Relaxed structures from a DFT study of N on O's site near the interface of amorphous Al2O3 on amorphous InGaZnO4

They can include metastable forms and reference structures, such as a clean host or a free molecule. Learned potentials proposed many of the starting structures, and made any amorphous part.

A periodic cell (Al104Ga40In40NO315Zn40, charge +1), relaxed in HSE06:
540
Lattice="11 11 0 -11 11 0 0 0 25.6374" pbc="T T T"
O 5.499 7.048 0.105
O -3.433 9.436 0.216
O 0.215 9.909 0.224
O 0.259 20.905 0.226
Ga -2.695 3.723 0.287
O 7.518 9.389 0.282
Ga -2.629 14.724 0.304
In 2.529 3.904 0.48
In 2.602 14.946 0.474
O -5.302 7.17 0.633
Zn -4.083 11.192 0.666
Zn 6.857 11.181 0.657
Zn -7.471 11.522 0.673
Zn 3.528 11.54 0.659
In -1.599 20.049 1.039
O -2.066 5.311 1.073
In -0.098 6.105 1.123
In -7.418 7.514 1.061
In 3.433 7.479 1.071
O 1.316 7.701 1.107
In -1.619 9.044 1.069
Ga -5.388 16.103 1.055
O -1.957 16.3 1.066
Ga 5.688 16.3 1.086
In -0.005 17.121 1.146
O 1.402 18.708 1.113
O -5.235 14.144 1.168
O 5.84 14.237 1.198
O 3.794 5.378 1.272
O 3.835 16.393 1.276
O -1.924 2.67 1.612
Zn -0.022 2.869 1.632
O -7.668 9.795 1.587
O 3.311 9.802 1.579
O -7.964 13.186 1.64
O 3.054 13.21 1.629
O -1.896 13.65 1.618
Zn 0.019 13.867 1.627
O 0.379 0.946 1.72
O 0.394 11.927 1.724
Zn -9.547 9.635 1.824
Zn 1.434 9.709 1.806
O 0.902 4.469 2.172
O 0.944 15.457 2.178
O -5.203 11.24 2.32
O 5.783 11.279 2.326
O -1.348 7.5 2.528
O -2.209 10.546 2.482
O 8.797 10.541 2.469
O -1.347 18.517 2.509
Ga -5.207 13.048 2.582
Ga 5.81 13.099 2.577
O -4.64 16.585 2.743
O -4.628 5.564 2.872
Zn -2.572 5.78 2.947
Zn -2.546 16.785 2.897
O 4.348 7.685 2.973
O -6.702 7.691 3.071
Ga -0.644 11.276 3.084
Ga 10.358 11.272 3.078
In 4.275 9.884 3.437
Ga -8.164 13.005 3.44
Ga 2.844 13.018 3.431
Zn -2.149 2.845 3.523
O 0.402 9.71 3.485
In -6.739 9.859 3.474
Zn -2.145 13.837 3.524
O 0.401 20.708 3.485
O 1.115 6.719 3.688
O 1.066 17.698 3.689
O -3.833 13.019 3.795
O 7.171 13.025 3.81
Ga -0.229 7.951 3.937
O -6.402 13.651 3.877
O 4.599 13.654 3.887
Ga -0.256 18.955 3.94
Ga 1.364 4.874 3.951
Zn -5.98 15.665 3.959
Zn 5.003 15.663 4.002
Ga 1.358 15.857 3.966
In -3.619 10.885 4.147
In 7.385 10.896 4.135
O -8.101 11.335 4.135
O 2.897 11.338 4.107
Zn 2.943 7.099 4.239
O -1.713 15.544 4.238
O -1.697 4.535 4.268
In -4.989 7.321 4.301
In 6.018 7.33 4.287
Zn 2.884 18.099 4.259
O 1.639 3.008 4.356
O -4.985 9.378 4.432
O 6.025 9.376 4.383
O 1.633 13.992 4.364
O -0.885 1.439 4.477
O 3.235 5.167 4.533
O -0.891 12.441 4.48
O 3.213 16.166 4.569
O -3.113 6.887 5.019
Zn -9.402 10.161 5.034
Zn 1.624 10.156 5.023
O -3.112 17.892 4.986
O -8.038 8.812 5.121
O 3.012 8.816 5.079
O -2.249 10.06 5.51
O 8.746 10.069 5.508
Ga -5.301 13.401 5.507
Ga 5.684 13.388 5.522
O -4.812 15.2 5.481
O 6.178 15.182 5.537
Zn 0.126 2.967 5.669
O -0.371 8.097 5.726
Zn 0.135 13.951 5.684
O -0.383 19.099 5.73
O 0.874 4.921 5.869
O -4.421 11.881 5.942
O 6.547 11.852 5.931
O 0.854 15.909 5.883
In -2.748 16.003 5.942
In -2.752 4.993 5.965
O -5.954 6.827 6.127
O 5.04 6.834 6.102
In 2.792 4.037 6.362
In 2.783 15.041 6.39
In -1.225 11.533 6.486
In 9.773 11.541 6.49
In -2.341 8.217 6.569
O -6.862 13.325 6.579
O 4.121 13.319 6.595
In -2.348 19.227 6.567
Zn 0.289 6.544 6.718
O -10.181 10.734 6.725
O 0.833 10.73 6.715
Zn 0.278 17.543 6.721
In -7.137 8.294 6.93
In 3.866 8.305 6.924
O -1.273 2.606 7.026
O -1.276 13.596 7.024
Zn -8.261 11.941 7.108
Zn 2.724 11.942 7.131
O 1.491 2.542 7.18
O 1.483 13.541 7.201
O -6.849 10.392 7.286
O 4.136 10.394 7.295
Zn -5.363 5.4 7.399
O -1.595 6.302 7.369
Zn -5.369 16.409 7.385
O -1.618 17.304 7.357
O 1.742 7.712 7.602
O 1.725 18.702 7.612
In -4.627 10.812 7.666
In 6.375 10.817 7.675
O -3.566 4.441 7.799
O -3.934 8.811 7.809
O 7.05 8.806 7.795
O -3.583 15.434 7.762
Ga 0.827 9.32 7.931
Ga 0.818 20.316 7.93
O 3.991 4.498 7.987
O 3.993 15.496 8.007
O -2.559 11.42 8.144
O 8.442 11.423 8.152
In -2.919 13.554 8.489
In 8.093 13.561 8.516
O 6.086 12.89 8.649
Ga -6.587 13.724 8.557
Ga 4.417 13.72 8.563
O -0.859 9.065 8.659
O -4.919 12.892 8.653
O -0.869 20.06 8.654
In 0.251 3.021 8.814
In 0.241 14.024 8.833
Zn -2.427 5.516 9.02
O -6.802 8.331 9.022
O 4.202 8.328 9.019
Zn -2.463 16.513 9.003
O -7.663 12.172 9.105
O 3.337 12.171 9.129
Ga -7.111 10.227 9.179
Ga 3.887 10.224 9.19
O -5.084 6.119 9.287
O 5.921 6.112 9.276
O -9.019 9.776 9.353
O 1.979 9.775 9.362
O -0.025 1.092 9.542
O -1.55 3.793 9.635
Zn 2.261 7.596 9.577
In -4.703 8.144 9.646
In 6.296 8.141 9.643
O -0.026 12.094 9.559
O -1.584 14.786 9.618
Zn 2.263 18.61 9.58
O -5.298 10.383 9.775
O 5.706 10.381 9.777
O 1.666 3.905 10.02
In -1.627 10.916 9.973
In 9.374 10.929 9.993
O 1.681 14.912 10.005
Zn -9.323 11.521 10.146
O -2.664 7.062 10.23
Ga -1.007 7.912 10.162
Zn 1.672 11.511 10.173
O -2.672 18.055 10.224
Ga -1.014 18.909 10.155
Ga 4.705 5.3 10.378
O 0.494 6.93 10.397
O -6.489 14.444 10.368
O 4.527 14.441 10.374
Ga 4.707 16.3 10.383
O 0.494 17.941 10.401
Zn -4.863 12.231 10.553
Zn 6.145 12.238 10.552
O -2.911 12.48 10.59
O 8.096 12.506 10.589
O 3.228 6.437 10.768
O 3.222 17.439 10.772
Ga 2.865 3.035 11.195
Ga 2.874 14.031 11.179
O -1.246 9.382 11.322
O -1.257 20.374 11.318
In 1.187 5.331 11.613
In 1.231 16.356 11.597
In -1.803 2.847 11.745
O -8.814 12.425 11.722
O 2.174 12.442 11.737
In -1.834 13.838 11.721
O -7.614 9.366 11.872
O 3.383 9.373 11.864
O -5.555 5.942 12.04
O 5.45 5.937 12.033
Zn -3.452 6.275 11.977
Ga -6.77 7.527 11.998
Ga 4.226 7.526 11.99
O -5.103 8.495 11.96
O 5.894 8.489 11.956
Zn -3.456 17.271 11.974
O -5.727 12.221 12.248
O 5.263 12.214 12.236
O -0.077 14.727 12.175
O -0.054 3.7 12.269
O -2.887 4.518 12.401
Zn -6.01 10.339 12.435
Zn 4.997 10.332 12.424
O -2.874 15.52 12.416
O 2.844 4.276 12.517
O 2.853 15.272 12.503
O -0.866 1.089 12.795
O -0.852 12.147 12.833
Ga 0.955 1.271 13.07
Ga -1.204 8.938 13.122
Ga 0.971 12.311 13.11
Ga -1.206 19.931 13.117
O -2.699 7.757 13.22
O -2.703 18.75 13.218
Ga 2.29 9.125 13.349
Zn 4.356 4.908 13.447
O 0.551 8.292 13.442
Ga -8.717 9.108 13.35
Zn 4.355 15.903 13.449
O 0.543 19.262 13.438
O 3.276 7.364 13.527
O 3.266 18.352 13.528
O 0.593 5.625 13.653
Ga -5.054 13.047 13.708
Ga 5.943 13.037 13.693
O 0.623 16.59 13.673
Ga -4.308 8.441 13.771
Ga 6.686 8.43 13.77
O -3.202 13.202 13.817
O 7.793 13.183 13.783
O -9.469 10.747 13.929
O 1.547 10.777 13.936
Al -0.004 14.996 13.924
O -5.122 14.849 14.031
O 5.875 14.837 14.027
Al 0.067 4.005 14.058
Al -3.242 4.058 14.065
O -4.75 10.189 14.085
O 6.245 10.178 14.082
Al -3.239 15.069 14.082
O 1.022 2.543 14.342
O 1.015 13.636 14.358
O -1.51 9.934 14.614
O 9.488 9.929 14.608
Al 0.655 6.99 14.666
Al 0.659 17.968 14.67
O -1.551 3.82 14.846
In -1.696 12.056 14.811
In 9.31 12.063 14.792
O -1.523 14.881 14.86
O -3.522 5.579 15.046
O -7.89 9.229 15.124
O 3.115 9.238 15.122
O -3.529 16.578 15.066
O -5.251 7.611 15.228
O 5.75 7.606 15.236
Al -7.347 7.509 15.34
Al 3.651 7.511 15.339
O 4.133 5.702 15.363
O 5.319 12.448 15.373
O -5.678 12.454 15.387
O 4.142 16.702 15.362
O -0.79 7.243 15.624
O -0.791 18.225 15.617
Al -9.053 10.438 15.67
Al 1.956 10.449 15.671
Al -4.811 10.935 15.683
Al 6.184 10.929 15.678
Al -5.158 5.691 15.832
O 1.983 6.78 15.76
Al -5.168 16.682 15.845
O 1.985 17.767 15.767
O 3.082 3.409 15.855
O 3.076 14.413 15.862
Al 1.417 2.532 16.09
O 0.678 4.274 16.108
Al 2.459 5.054 16.102
Al -2.353 6.495 16.06
Al -1.165 8.976 16.083
Al 1.395 13.545 16.12
Al 2.49 16.061 16.137
Al -2.348 17.479 16.076
Al -1.161 19.961 16.063
O -3.175 11.31 16.239
O 7.824 11.319 16.222
O -8.756 12.002 16.322
O 2.238 12.015 16.317
O -2.809 8.245 16.37
O 8.201 8.233 16.391
O 0.477 9.67 16.378
O -0.473 12.884 16.426
Al -6.4 13.759 16.431
Al 4.607 13.766 16.411
O 0.706 15.273 16.398
O 0.471 20.654 16.388
O -0.462 1.879 16.46
Al -1.16 3.583 16.662
Al -1.159 14.579 16.691
O -5.46 9.759 16.807
O 5.541 9.751 16.811
O -5.252 15.096 16.796
O 5.76 15.1 16.777
Al -4.487 8.219 16.935
Al 6.515 8.21 16.939
O -2.059 5.148 17.202
O -2.923 13.809 17.245
O 8.088 13.812 17.244
O -2.076 16.139 17.229
O -7.024 7.676 17.303
O 3.962 7.672 17.308
O -4.34 6.391 17.368
O -4.354 17.384 17.386
Al -3.705 4.325 17.618
Al -3.719 15.316 17.642
O -8.272 10.166 17.706
O 2.735 10.175 17.703
Al -6.805 9.322 17.849
Al -3.093 12.158 17.785
Al 7.907 12.158 17.771
O 2.529 5.219 17.872
Al 4.195 9.316 17.855
O -6.711 12.931 17.945
O 4.307 12.931 17.921
O 2.597 16.228 17.901
O 1.544 2.583 18.071
Al 0.985 9.581 18.083
Al 2.644 12.059 18.147
O 1.533 13.537 18.115
Al 0.991 20.575 18.098
Al -8.37 12.053 18.153
Al 2.735 6.882 18.344
Al 2.76 17.892 18.357
O -0.671 3.519 18.499
O -0.82 9.082 18.534
O -0.708 14.485 18.538
Al 1.123 15.324 18.499
Al -0.108 1.799 18.637
Al 1.169 4.306 18.65
O 1.378 7.955 18.582
O 1.387 18.944 18.588
O -0.8 20.087 18.576
O -4.264 8.499 18.719
O 6.718 8.486 18.726
O 6.495 11.538 18.653
O -4.512 11.563 18.665
O 9.331 11.82 18.749
Al -0.102 12.787 18.717
O -10.136 11.207 18.832
O -1.665 11.805 18.755
O 0.134 5.745 18.923
O 0.866 11.173 18.876
O 0.101 16.752 18.872
Al -3.791 6.787 19.143
Al -1.536 5.049 19.206
Al -1.542 16.043 19.219
Al -3.799 17.779 19.158
O -3.536 4.748 19.327
O -2.053 6.832 19.321
Al -0.306 7.437 19.274
O -2.066 17.829 19.35
Al -0.308 18.431 19.282
O -3.556 15.739 19.358
Al -5.9 12.52 19.488
Al 5.13 12.517 19.455
O -6.446 9.36 19.632
Al -1.515 10.288 19.642
Al 9.501 10.313 19.645
O 4.551 9.36 19.652
Al -4.621 9.981 19.787
Al 6.39 9.969 19.784
O -7.673 11.88 19.903
O 3.362 11.9 19.879
O 3.469 6.75 19.953
O 3.487 17.75 19.965
O 1.841 15.262 20.31
O 0.465 1.93 20.444
O 1.931 4.244 20.355
O -5.032 6.398 20.363
O 5.961 6.404 20.393
O 6.004 13.808 20.431
O -3.005 10.176 20.498
O 8.005 10.174 20.481
O 0.439 12.875 20.496
O -5.086 13.843 20.498
Al -6.144 7.771 20.744
Al 4.854 7.785 20.739
Al -10.02 11.213 20.713
Al 0.965 11.156 20.747
O -8.953 9.753 20.843
Al -4.838 15.649 20.824
Al 6.16 15.631 20.771
O -1.244 4.711 20.939
O 2.109 9.736 20.905
Al -7.261 10.449 20.949
Al 3.771 10.514 20.938
O -5.428 11.371 20.887
O 5.59 11.36 20.89
O -1.244 15.705 20.95
O 0.09 7.48 21.003
Al 2.951 16.453 21.028
O 0.103 18.46 21.01
Al 2.952 5.508 21.089
O -0.561 10.32 21.081
O -0.559 21.398 21.087
Al 1.302 14.015 21.439
Al 1.317 3.008 21.474
O -4.806 8.802 21.456
O 6.215 8.802 21.47
O 4.375 15.529 21.615
O 4.395 4.701 21.795
Al 0.032 5.781 21.796
Al 1.641 8.147 21.789
Al -4.428 12.672 21.819
Al 6.642 12.685 21.755
Al 0.085 16.752 21.79
Al 1.662 19.163 21.759
O -7.384 8.281 21.997
O 3.657 8.113 22.07
Al -3.414 9.626 22.122
Al 7.62 9.646 22.111
O 1.848 17.28 22.137
O 1.789 6.279 22.16
O -2.769 13.358 22.241
O 8.269 13.373 22.223
O -3.834 4.828 22.304
Al -2.132 4.2 22.391
Al -2.125 15.199 22.398
O -3.823 15.882 22.364
O -9.989 11.479 22.527
O 2.666 13.43 22.486
O -8.296 13.472 22.515
O 0.43 3.973 22.623
O 0.97 11.413 22.555
O 0.451 14.972 22.622
O 3.847 10.939 22.744
O -7.136 10.935 22.751
Al -0.426 10.212 22.87
Al 4.138 14.311 22.882
Al -0.378 21.257 22.865
O -1.97 9.061 22.986
O 9.071 9.092 22.982
O -4.005 11.113 23.009
O 7.101 11.168 22.989
Al -6.854 14.38 22.952
O -1.232 5.926 23.081
O 5.558 13.236 23.099
O -5.399 13.392 23.147
O -1.165 16.92 23.092
O 0.72 8.82 23.274
Al 2.433 11.834 23.302
Al -8.526 11.859 23.304
O 0.754 19.849 23.266
O -5.986 6.442 23.571
Al -6.862 7.909 23.617
Al -4.449 5.737 23.701
Al -1.745 7.447 23.749
Al 4.125 8.139 23.728
Al -5.652 10.808 23.715
Al 5.386 11.071 23.652
Al -1.623 18.474 23.717
Al -2.338 12.695 23.847
Al 8.65 12.672 23.829
Al -4.329 16.746 23.824
O -1.696 3.525 24.195
O -3.435 7.13 24.179
O -5.634 9.111 24.229
O 5.407 9.336 24.186
O -1.042 11.514 24.162
O 9.991 11.532 24.168
O -1.691 14.527 24.185
O -3.31 18.168 24.17
Al 0.084 3.913 24.311
N 5.116 6.657 24.272
Al 0.103 14.92 24.31
O 4.081 14.472 24.644
O -6.926 14.468 24.716
O 2.787 8.23 24.817
O 2.833 19.056 24.757
Al 6.579 8.282 24.973
Al 0.978 8.419 25.016
O -8.866 11.528 24.957
O 2.115 11.529 24.964
Al -5.296 13.562 25.023
Al 1.053 19.401 25.006
O -4.339 4.57 25.078
Al 5.72 13.681 25.052
O 0.98 5.122 25.204
O -0.777 7.652 25.224
Al -4.449 8.194 25.175
O -5.816 11.766 25.214
O 5.187 11.864 25.248
O -3.504 12.93 25.187
O 7.49 12.955 25.167
O -4.245 15.581 25.18
O 1.024 16.103 25.208
O -0.701 18.658 25.22
O 0.588 2.57 25.335
O 0.537 13.552 25.324
Al 0.426 0.736 25.49
Al 0.399 11.735 25.476
